Calculated properties

According to PBE0-D3(BJ)/SMD//B3LYP-D4, the breaking of the Si–Cl bond in SiH3-Cl by aqueous HF2⁻ (extra explicit waters: 3, etchant: 1 M, mechanism: associative) (remark: this method missed its lab check; rough, as its top isn't a saddle) has a Gibbs free energy barrier at 25 °C (largest rise from the reactants or any preceding minimum) of 25.4 kJ/mol and a log10 of the Eyring rate constant per bond (s⁻¹) at 25 °C and 1 M etchant of 8.3.
At the PBE0-D3(BJ)/SMD//B3LYP-D4 level, OH⁻ attack on Si(OSiH3)3–H (molecular model of native silicon oxide) in water with rupture of the Si–H bond (extra explicit waters: 3, etchant: 1 M, mechanism: associative) (remark: this method missed its lab check) shows a Gibbs free energy barrier at 25 °C (largest rise from the reactants or any preceding minimum) of 48.9 kJ/mol and a log10 of the Eyring rate constant per bond (s⁻¹) at 25 °C and 1 M etchant of 4.2.
At the PBE0-D3(BJ)/SMD//B3LYP-D4 level, B–O bond scission by F⁻(aq) in the B(OH)2–OSi(OH)3 cluster model of borosilicate glass (extra explicit waters: 3, etchant: 1 M, mechanism: associative) (remark: this method missed its lab check) shows a Gibbs free energy barrier at 25 °C (largest rise from the reactants or any preceding minimum) of 65.1 kJ/mol and a log10 of the Eyring rate constant per bond (s⁻¹) at 25 °C and 1 M etchant of 1.4.
According to ωB97M-V/C-PCM//B3LYP-D4, Si nitride Si-N bond cleavage by F⁻ (SiF3-NHSiH3 cluster, water as solvent) (extra explicit waters: 3, etchant: 1 M, mechanism: associative) (remark: this method missed its lab check; ωB97M-V's Si-N barriers are far below those from measured etch rates) has a Gibbs free energy barrier at 25 °C (largest rise from the reactants or any preceding minimum) of 48.4 kJ/mol and a log10 of the Eyring rate constant per bond (s⁻¹) at 25 °C and 1 M etchant of 4.3.
At the PBE0-D3(BJ)/SMD//B3LYP-D4 level, the hydrolysis of the Si–Cl bond of Si(OH)3-Cl in water (microsolvated by 3 additional waters, in pure water, associative channel) (remark: this method missed its lab check) shows a Gibbs free energy barrier at 25 °C (largest rise from the reactants or any preceding minimum) of 43.1 kJ/mol and a log10 of the reaction rate per bond in 1/s from the Eyring equation for pure water at 25 °C of 5.2.
At the LC-ωPBE-D3(BJ)/SMD//B3LYP-D4 level, the aqueous cleavage of the Si-Si bond of SiH2(OH)-SiH2BH3⁻ (a cluster model of boron-doped silicon) by HF2⁻ (extra explicit waters: 3, etchant: 1 M, mechanism: associative) (remark: this method missed its lab check; continuum solvation is poor at so high a charge) shows a Gibbs free energy barrier at 25 °C (largest rise from the reactants or any preceding minimum) of 145.3 kJ/mol and a log10 of the Eyring rate constant per bond (s⁻¹) at 25 °C and 1 M etchant of -12.7.
At the DLPNO-CCSD(T)/CBS//B3LYP-D4 plus ωB97M-V/SMD solvation level, Ge-Si bond breaking by HF(aq) in SiGe modeled as a GeHF2-SiH3 cluster (1 M etchant, +3 explicit H2O, direct reaction, no adduct formed) (remark: this method missed its lab check; ωB97M-V's barriers for Ge and SiGe are far above those from measured etch rates) shows a Gibbs free energy barrier at 25 °C (largest rise from the reactants or any preceding minimum) of 206.3 kJ/mol and a log10 of the Eyring rate constant per bond (s⁻¹) at 25 °C and 1 M etchant of -23.3.
At the ωB97M-V/C-PCM//B3LYP-D4 level, the aqueous cleavage of the Si-Si bond of Si(OH)F2-SiH3 (a cluster model of silicon) by water (3 further explicit waters, in pure water, associative path) (remark: this method missed its lab check) shows a Gibbs free energy barrier at 25 °C (largest rise from the reactants or any preceding minimum) of 104.7 kJ/mol and a log10 of the reaction rate per bond in 1/s from the Eyring equation for pure water at 25 °C of -5.5.
According to r2SCAN-D4/SMD//B3LYP-D4, hydrolytic Si–N scission by liquid H2O in a Si(NH2)2(OH)-N(SiH3)2 cluster representing silicon nitride (microsolvated by 3 additional waters, in pure water, associative channel) (remark: this method missed its lab check; probably overstates the barrier, as another protonated group would leave first; ωB97M-V's Si-N barriers are far below those from measured etch rates) has a largest free energy barrier at 25 °C measured from the reactants or any preceding on- or off-pathway minimum of 67.7 kJ/mol and a log10 of the reaction rate per bond in 1/s from the Eyring equation for pure water at 25 °C of 0.9.
At the ωB97M-V/C-PCM//B3LYP-D4 level, Ge–Ge bond scission by OH⁻ in water for the germanium model cluster Ge(GeH3)(OH)2–GeH3 (extra explicit waters: 3, etchant: 1 M, mechanism: associative) (remark: this method missed its lab check; ωB97M-V's barriers for Ge and SiGe are far above those from measured etch rates) shows a Gibbs free energy barrier at 25 °C (largest rise from the reactants or any preceding minimum) of 60.4 kJ/mol and a log10 of the Eyring rate constant per bond (s⁻¹) at 25 °C and 1 M etchant of 2.2.
At the ωB97M-V/C-PCM//B3LYP-D4 level, Si–Cl bond cleavage by HF2⁻ in aqueous solution in the Si(OSiH3)2(OH)-Cl cluster model of SiO2 with residual Cl (1 M etchant, 3 more waters treated explicitly, associative channel, distinct from the lowest-lying path found) (remark: this method missed its lab check) shows a Gibbs free energy barrier at 25 °C (largest rise from the reactants or any preceding minimum) of 41.1 kJ/mol.
According to LC-ωPBE-D3(BJ)/SMD//B3LYP-D4, Si nitride Si-N bond cleavage by F⁻ (Si(NHSiH3)2F-NHSiH3 cluster, water as solvent) (extra explicit waters: 3, etchant: 1 M, mechanism: associative) (remark: this method missed its lab check; ωB97M-V's Si-N barriers are far below those from measured etch rates) has a Gibbs free energy barrier at 25 °C (largest rise from the reactants or any preceding minimum) of 88.9 kJ/mol and a log10 of the Eyring rate constant per bond (s⁻¹) at 25 °C and 1 M etchant of -2.8.
According to PBE0-D3(BJ)/SMD//B3LYP-D4, the reaction in water of the HF2⁻ anion with the silicon nitride model compound Si(NH2)2(OH)-NH2 to break the Si–N bond (1 M etchant, 3 more waters treated explicitly, associative channel, distinct from the lowest-lying path found) (remark: this method missed its lab check; ωB97M-V's Si-N barriers are far below those from measured etch rates) has a Gibbs free energy barrier at 25 °C (largest rise from the reactants or any preceding minimum) of 35.6 kJ/mol.
At the DLPNO-CCSD(T)/CBS//B3LYP-D4 plus ωB97M-V/SMD solvation level, aqueous-phase Si–O bond scission by HF + H3O⁺ in the SiO2 model cluster Si(OSiH3)(OH)2-OSiH3 (3 additional explicit water molecules, 1 M preassociated etchant, associative pathway) (remark: this method missed its lab check) shows a Gibbs free energy barrier at 25 °C (largest rise from the reactants or any preceding minimum) of 78.1 kJ/mol and a log10 of the per-bond transition state theory rate in s⁻¹ at 25 °C with 1 M preformed etchant complex of -0.9.
At the ωB97M-V/C-PCM//B3LYP-D4 level, the aqueous cleavage of the Ga-O bond of Ga(OH)2(H2O)-OZn(OH)(H2O)2 (a cluster model of an oxide of In, Ga, Zn or Sn, such as IGZO or ITO) by F⁻ (3 further explicit waters, etchant at 1 mol/L, a path on which the metal first binds the new group) (remark: this method missed its lab check; the metal has fewer neighbors than in many solids, so may react far more easily than its film; the metal may hold too few waters; ωB97M-V's barriers on metals are below measured ones; forms with a further bridge, which can be much lower, were left out) shows a Gibbs free energy barrier at 25 °C (largest rise from the reactants or any preceding minimum) of 17.1 kJ/mol and a log10 of the Eyring rate constant per bond (s⁻¹) at 25 °C and 1 M etchant of 9.8.
According to LC-ωPBE-D3(BJ)/SMD//B3LYP-D4, the Ge-Si oxidation reaction of GeHF2-SiH3 (a molecular model of SiGe) with aqueous peroxyacetic acid (alternative path (not the lowest found) via multi-step oxidation, 3 extra explicit waters, 1 M etchant) (remark: this method missed its lab check; ωB97M-V's barriers for Ge and SiGe are far above those from measured etch rates) has a Gibbs free energy barrier at 25 °C (largest rise from the reactants or any preceding minimum) of 103.9 kJ/mol.
According to r2SCAN-D4/SMD//B3LYP-D4, the aqueous cleavage of the Ti-N bond of Ti(OOH)(OH)2-NHTi(OH)3 (a cluster model of titanium nitride in peroxide) by H2O2 (keeping its O-O bond) (3 additional explicit water molecules, 1 M etchant, pathway in which the metal first binds the incoming group) (remark: this method missed its lab check; the metal has fewer neighbors than in many solids, so may react far more easily than its film; the metal may hold too few waters; ωB97M-V's barriers on metals are below measured ones; forms with a further bridge, which can be much lower, were left out) has a Gibbs free energy barrier at 25 °C (largest rise from the reactants or any preceding minimum) of 61.4 kJ/mol and a log10 of the Eyring rate constant per bond (s⁻¹) at 25 °C and 1 M etchant of 2.0.
According to r2SCAN-D4/SMD//B3LYP-D4, the cleavage of the Si–O bond by aqueous NH2O⁻ in the Si(OH)3-OSiH3 cluster model of SiO2 (extra explicit waters: 3, etchant: 1 M, mechanism: associative) (remark: this method missed its lab check) has a Gibbs free energy barrier at 25 °C (largest rise from the reactants or any preceding minimum) of 60.3 kJ/mol and a log10 of the Eyring rate constant per bond (s⁻¹) at 25 °C and 1 M etchant of 2.2.
At the ωB97M-V/C-PCM//B3LYP-D4 level, Si-H bond oxidation by H2O2 in water (SiGe cluster model Si(GeH3)3-H) (3 additional explicit water molecules, 1 M etchant, stepwise oxidation) (remark: this method missed its lab check) shows a Gibbs free energy barrier at 25 °C (largest rise from the reactants or any preceding minimum) of 150.1 kJ/mol and a log10 of the Eyring rate constant per bond (s⁻¹) at 25 °C and 1 M etchant of -13.5.
According to ωB97M-V/C-PCM//B3LYP-D4, the aqueous cleavage of the Si-C bond of Si(OH)3-CH2SiH3 (a cluster model of SiC or SiCO) by HF (no further explicit waters, etchant at 1 mol/L, associative path) (remark: this method missed its lab check) has a Gibbs free energy barrier at 25 °C (largest rise from the reactants or any preceding minimum) of 159.4 kJ/mol and a log10 of the Eyring rate constant per bond (s⁻¹) at 25 °C and 1 M etchant of -15.1.
According to PBE0-D3(BJ)/SMD//B3LYP-D4, aq. HO2⁻ oxidation of Si(SiH3)2(OH)-SiH3 (Si-Si bond, Si cluster model) (no further explicit waters, etchant at 1 mol/L, an alternative to the lowest path found, multistep oxidation) (remark: this method missed its lab check; rough, as a constrained structure stands in for a saddle; with so few waters the separated reactants lie too high, so the etchant seems too reactive) has a Gibbs free energy barrier at 25 °C (largest rise from the reactants or any preceding minimum) of 51.8 kJ/mol.
According to ωB97M-V/C-PCM//B3LYP-D4, the aqueous oxidation of the Si-Si bond of Si(SiH3)F2-SiH3 (a cluster model of silicon) by H2O2 with H3O⁺ (3 further explicit waters, etchant at 1 mol/L, its parts already together, multistep oxidation) (remark: this method missed its lab check) has a Gibbs free energy barrier at 25 °C (largest rise from the reactants or any preceding minimum) of 105.2 kJ/mol and a log10 of the per-bond transition state theory rate in s⁻¹ at 25 °C with 1 M preformed etchant complex of -5.6.
According to ωB97M-V/C-PCM//B3LYP-D4, H3PO4-mediated hydrolytic cleavage of the Si–Si bond of the silicon model cluster Si(OH)3-SiH3 in water (extra explicit waters: 3, etchant: 1 M, mechanism: associative) (remark: this method missed its lab check) has a Gibbs free energy barrier at 25 °C (largest rise from the reactants or any preceding minimum) of 104.3 kJ/mol and a log10 of the Eyring rate constant per bond (s⁻¹) at 25 °C and 1 M etchant of -5.5.
At the ωB97M-V/C-PCM//B3LYP-D4 level, oxidation by aqueous HO2⁻ of the Si–H bond in silicon modeled as a SiH2(SiH3)–H cluster (3 additional explicit water molecules, 1 M etchant, stepwise oxidation) (remark: this method missed its lab check) shows a Gibbs free energy barrier at 25 °C (largest rise from the reactants or any preceding minimum) of 77.7 kJ/mol and a log10 of the Eyring rate constant per bond (s⁻¹) at 25 °C and 1 M etchant of -0.8.
At the LC-ωPBE-D3(BJ)/SMD//B3LYP-D4 level, water-induced rupture of the Ge–Ge bond in the model SiGe cluster Ge(SiH3)2(OH)-GeH3 in aqueous medium (alternative direct route with no adduct rather than the lowest route found, in neat water with 3 additional explicit waters) (remark: this method missed its lab check; the vibrations don't confirm a saddle; ωB97M-V's barriers for Ge and SiGe are far above those from measured etch rates) shows a Gibbs free energy barrier at 25 °C (largest rise from the reactants or any preceding minimum) of 158.9 kJ/mol.
At the ωB97M-V/C-PCM//B3LYP-D4 level, acid hydrolysis of the Si–F bond in Si(OH)2F-F by aqueous H3O⁺ (extra explicit waters: 3, etchant: 1 M, mechanism: associative) (remark: this method missed its lab check; probably too high, as the hydronium must stay beside the bond) shows a Gibbs free energy barrier at 25 °C (largest rise from the reactants or any preceding minimum) of 115.5 kJ/mol and a log10 of the Eyring rate constant per bond (s⁻¹) at 25 °C and 1 M etchant of -7.4.
According to PBE0-D3(BJ)/SMD//B3LYP-D4, the aqueous cleavage of the Si-H bond of SiH(GeH3)F-H (a cluster model of SiGe) by OH⁻ (3 further explicit waters, etchant at 1 mol/L, associative path) (remark: this method missed its lab check; rough, as its top isn't a saddle) has a Gibbs free energy barrier at 25 °C (largest rise from the reactants or any preceding minimum) of 45.8 kJ/mol and a log10 of the Eyring rate constant per bond (s⁻¹) at 25 °C and 1 M etchant of 4.8.
According to ωB97M-V/C-PCM//B3LYP-D4, the aqueous reaction between the HF2⁻ anion and Si(OH)3-CH2SiH3 (a cluster analogue of SiC or SiCO) that breaks the Si–C linkage (extra explicit waters: 4, etchant: 1 M, mechanism: associative) (remark: this method missed its lab check) has a Gibbs free energy barrier at 25 °C (largest rise from the reactants or any preceding minimum) of 137.7 kJ/mol and a log10 of the Eyring rate constant per bond (s⁻¹) at 25 °C and 1 M etchant of -11.3.
At the LC-ωPBE-D3(BJ)/SMD//B3LYP-D4 level, the cleavage of the Si–Sn bond by aqueous OH⁻ in the SiH2(OH)-SnH3 cluster model of SiGeSn (1 M etchant, 3 more waters treated explicitly, direct channel with no intermediate adduct, distinct from the lowest-lying path found) (remark: this method missed its lab check) shows a Gibbs free energy barrier at 25 °C (largest rise from the reactants or any preceding minimum) of 72.6 kJ/mol.
According to ωB97M-V/SMD//B3LYP-D4, the wet-etch step in which liquid water breaks the Si-C bond of Si(OH)3-CH2CH2SiH3 (cluster model for SiC or SiCO) (3 further explicit waters, in pure water, an alternative to the lowest path found, dissociative path) (remark: this method missed its lab check) has a Gibbs free energy barrier at 25 °C (largest rise from the reactants or any preceding minimum) of 211.4 kJ/mol.
At the ωB97M-V/C-PCM//B3LYP-D4 level, the aqueous SiF3-OGe(OH)3 + HF reaction (Si–O cleavage, SiGe oxide cluster model) (1 M etchant, 3 more waters treated explicitly, associative channel, distinct from the lowest-lying path found) (remark: this method missed its lab check; the vibrations don't confirm a saddle) shows a Gibbs free energy barrier at 25 °C (largest rise from the reactants or any preceding minimum) of 42.5 kJ/mol.
According to ωB97M-V/C-PCM//B3LYP-D4, the aqueous cleavage of the Si-H bond of Si(OSiH3)(SiH3)2-H (a cluster model of silicon's native oxide) by water (microsolvated by 3 additional waters, in pure water, associative channel) (remark: this method missed its lab check) has a Gibbs free energy barrier at 25 °C (largest rise from the reactants or any preceding minimum) of 102.6 kJ/mol and a log10 of the reaction rate per bond in 1/s from the Eyring equation for pure water at 25 °C of -5.2.